First-principles data

Formula  Case  Method  Remark  ¹⁷O quadrupolar coupling constant C_Q [MHz]
amorphous InGaZnO4 generated with a cooling rate of 3 K/ps  O atom (bonded to 1 In, 1 Ga and 2 Zn at 1.87 to 2.18 Å), defect-free, quenched sample 1  LAK on r2SCAN geometries  such values missed their lab check; a learned potential made the glass  -2.30